compound, symmetry, system, functional, result
perovskite EuLiH3, -, "Na_{Li} defect, 1 in every 7 substituted", PBEsol, lattice constant a 3.698 Å; mean distance from the doped site to its 6 nearest neighbours 1.983 Å; change in volume per atom 3.720 %
Cu9PdRh2, P4/mmm, "Au_{Cu} defect (site 3 of 4), 1 in every 36 substituted", r²SCAN, lattice constant a 3.680 Å; lattice constant c 10.95 Å; mean distance from the doped site to its 12 nearest neighbours 2.652 Å; change in volume per atom 1.108 %